Computed values

The neutral antimony vacancy (V$_\text{Sb}$) (site 3 of 4) in Al$_{3}$In$_{3}$P$_{2}$Sb$_{4}$ [P1, no. 1] (24-atom cell, chemical potentials of the pure elements) was studied in PET-MAD-S 1.6+D3(BJ) (machine-learned potential), where its formation energy equals 2.3 eV.
The neutral zinc vacancy (V$_\text{Zn}$) (site 6 of 6) in Zn$_{3}$S$_{2}$Se [Pm, no. 6] (24-atom cell, chemical potentials of the pure elements) was studied in PET-OMat-S (machine-learned potential), where its formation energy equals 3.7 eV.
Within vdW-DF, the neutral antimony vacancy (V$_\text{Sb}$) in Os$_{4}$BaSb$_{12}$ [Im$\bar{3}$, no. 204] (34-atom cell, chemical potentials of the pure elements) (remark: doubtful: it includes the strain energy of another functional's geometry) is found to have a formation energy of 2.2 eV.
Within DFT-LDA, the neutral gallium vacancy (V$_\text{Ga}$) in Ga$_{2}$Sc$_{5}$N$_{7}$ [C2/m, no. 12] (42-atom cell, chemical potentials of the pure elements) (remark: doubtful: it includes the strain energy of another functional's geometry) is found to have a formation energy of 5.0 eV.
A neutral H interstitial in Mg3Pd2Ag3 [P-62m] (24-atom cell, from the pure elements) was studied in r2SCAN meta-GGA, where its formation energy equals 0.2 eV.
The neutral platinum vacancy (V$_\text{Pt}$) (next to 4 Ag and 8 Pt) in AgPt$_{6}$Zr [P4/mmm, no. 123] (32-atom cell, chemical potentials of the pure elements) was studied in GGA-PBEsol, where its formation energy equals 1.7 eV.
Within MACE-MPA-0 (machine-learned potential), a neutral Sb-on-Zr antisite (8-fold site) in Zr5Sb3 [P63/mcm] (48-atom cell, Sb-rich) is found to have a formation energy of 1.2 eV.
A neutral Nb-on-W antisite in NbW2Mo8 [C2/m] (33-atom cell, from the pure elements) was studied in GGA-PBEsol, where its formation energy equals -0.3 eV.
Within r2SCAN meta-GGA, a neutral manganese-on-tellurium antisite (Mn$_\text{Te}$) (7-fold site) in MnK$_{6}$Te$_{4}$ [P6$_{3}$mc, no. 186] (44-atom cell, chemical potentials of the pure elements) is found to have a formation energy of 6.2 eV.
A neutral arsenic interstitial (As$_\text{i}$) in Co$_{4}$La$_{2}$Ge$_{3}$As [P4mm, no. 99] (30-atom cell, chemical potentials of the pure elements) was studied in GGA-PBEsol, where its formation energy equals 2.6 eV.
The neutral titanium vacancy (V$_\text{Ti}$) in a sheet of Ti$_{2}$ZrSe$_{6}$ (27-atom cell, chemical potentials of the pure elements) was studied in AM05 (remark: doubtful: it includes the strain energy of another functional's geometry), where its formation energy equals 4.9 eV.
A neutral boron interstitial defect (B$_\text{i}$) in Al$_{3}$CoHf$_{2}$ [P6$_{3}$/mmc, no. 194] (36-atom cell, chemical potentials of the pure elements) was studied in HSE06 hybrid DFT (remark: doubtful: it includes the strain energy of another functional's geometry), where its formation energy equals 1.6 eV.